Calculations on [Sn(C$_{6}$H$_{4}$O$_{2}$)(OH)$_{4}$]2- in aqueous media (octahedral, singlet, ligand bound by 2 phenolic O; ligand, in any protonation state: catecholate) with B3LYP-D4/C-PCM with no outer waters yield a shortest bond length from Sn to the ligand's phenolic O of 2.128 Å, a longest bond length from Sn to the ligand's phenolic O of 2.136 Å, a shortest bond length from Sn to hydroxide of 2.064 Å and a longest bond length from Sn to hydroxide of 2.087 Å.